First-principles data

Co10SiGe in No. 12 was studied in r2SCAN+rVV10, where its density of states within about 0.4 eV of the Fermi level equals 0.744 states/eV per atom, its spin polarisation near the Fermi level equals -55.19 %, its largest spin moment on one atom equals 1.774 μB and its energy of mixing from Co5Ge and Co5Si in the Cmmm structure equals 2.838 meV/atom.
Within GGA-PBEsol, SrFeF6 in No. 148 (remark: doubtful: it relaxed to a cell whose proportions differ from the given one's by over 8%) is found to have a lowest optical phonon at the zone centre (negative if imaginary) of -125.8 cm⁻¹.
Within MACE-MPA-0 (machine-learned potential), ZnGa2SiP4 in I-42m is found to have a volume of 20 Å³/atom.
BeCN2 in I-42d (at 6 GPa) was studied in r²SCAN, where its change in volume equals -6.006 %.
ScPd2 in Fddd was studied in BEEF-vdW, where its volume equals 17 Å³/atom.
InAl3P4 in No. 156 was studied in r²SCAN (remark: without LO-TO splitting), where its highest zone-center phonon frequency equals 462 cm-1.
Y3Ni2CuAl3 in No. 189 was studied in r2SCAN+rVV10, where its volume equals 18 Å³/atom.
Within r2SCAN0, strontium stannate (SrSnO3) in No. 148 is found to have a calculated band gap of 5.6 eV. As measured, SrSnO3 (Pnma) has a band gap of 4.16 eV.
Within HSEsol, silver tetrachlorogallate (AgGaCl4) in No. 82 is found to have a calculated smallest direct gap of 4.867 eV.
BaCaHg2Al2 in No. 164 was studied in HSE, where its formation energy equals -0.4 eV/atom.
BaMg2Zn2 in No. 12 was studied in GGA-PBEsol, where its volume equals 26 Å³/atom.
Within GGA-PBEsol, Mg2ZrIn in P4/mmm is found to have an elastic constant C13 of 39.71 GPa, an elastic constant C33 of 116.8 GPa, an elastic constant C44 of 58.04 GPa, a Drude plasma energy (mean over directions) of 3.931 eV, a Drude plasma energy (in the basal plane) of 3.969 eV and a Drude plasma energy (along c) of 3.854 eV.
Within HSE, Ni4ZnSb in No. 12 is found to have a volume of 12 Å³/atom.
NbPtCu4 in No. 216 (+1.6% biaxial strain in the (110) plane, other dimensions held) was studied in MACE-MPA-0 (machine-learned potential), where its lowest optical phonon at the zone centre (negative if imaginary) equals 77.57 cm⁻¹.
rhombohedral antimony was studied in GGA-PBEsol, where its density of states within about 0.2 eV of the Fermi level equals 0.069 states/eV per atom.
Rb2La2SSe3 in P3m1 (on the lattice of Cs2La2SSe3) was studied in r²SCAN, where its lowest optical phonon at the zone centre (negative if imaginary) equals 25.69 cm⁻¹, its mean electronic relative permittivity equals 4.487, its long-wavelength refractive index (mean over directions) equals 2.118 and its birefringence (extraordinary less ordinary index) equals -0.245.
Ti4N2PSe in No. 187 was studied in HSE, where its density of states within about 0.2 eV of the Fermi level equals 0.302 states/eV per atom.
Within r²SCAN, W2AlC in No. 194 (on the lattice of Ti2AlC) is found to have a phonon-limited resistivity at 300 K of 41 μΩ cm.
Within WC, Sc2RuNi in No. 123 (at 5 GPa) is found to have a density of states within about 0.2 eV of the Fermi level of 0.413 states/eV per atom.
MgTaF6 in Fm-3m was studied in r²SCAN, where its lowest optical phonon at the zone centre (negative if imaginary) equals 13.49 cm⁻¹.
Within SCAN, Ir2PdIn2Ga in No. 107 is found to have a density of states within about 0.4 eV of the Fermi level of 0.234 states/eV per atom.
Within GGA-PBEsol, InAl2N3 in Cmc21 is found to have a formation energy of -1.0 eV/atom.
n = 3 Ruddlesden–Popper Sr4Ti3O10 (-1% biaxial strain in the (001) plane) was studied in r2SCAN+D3(BJ) (remark: without LO-TO splitting), where its highest zone-center phonon frequency equals 736 cm-1.
GaSnSb in No. 164 was studied in DFT-LDA, where its elastic constant C33 equals 102.2 GPa, its elastic constant C44 equals 27.07 GPa, its Poisson's ratio (Hill average) equals 0.255, its Vickers hardness (empirical estimate) equals 4.435 GPa, its longitudinal speed of sound in a polycrystal equals 3.932 km/s and its transverse speed of sound in a polycrystal equals 2.256 km/s.
Within r²SCAN, Ta4MoW5 in P4/mmm is found to have a density of states within about 0.2 eV of the Fermi level of 0.533 states/eV per atom.
Within r²SCAN, YGe2TaO8 in No. 119 is found to have a hole mass (harmonic mean over directions) of 2.681 m_e.
Hf3TaN3 in No. 160 was studied in HSE, where its calculated band gap equals 0.0 eV.
Within DFT-LDA, Ag2ZnBr4 in No. 82 (on the lattice of Ag2ZnCl4) is found to have a calculated band gap of 1.6 eV.
Within r²SCAN, Mg2LaAg2 in No. 139 is found to have a density of 5.609 g/cm³, a mean distance to the nearest neighbour of 2.913 Å, a lattice constant a of 4.306 Å, a lattice constant c of 12.88 Å and a mean distance from the Ag site to its 5 nearest neighbours of 2.816 Å.
Sr2CaPbTe4 in No. 10 was studied in GW (G0W0@r2SCAN), where its calculated smallest direct gap equals 3.103 eV.
Within r²SCAN, NaBC in No. 194 is found to have a volume of 9 Å³/atom.
BaCu3O4 in No. 65 (+4.5% uniaxial strain along [001]) was studied in PBEsol+SOC, where its density of states within about 0.2 eV of the Fermi level equals 0.339 states/eV per atom, its largest spin moment on one atom equals 0.190 μB and its largest orbital moment on one atom, in size equals 0.035 μB.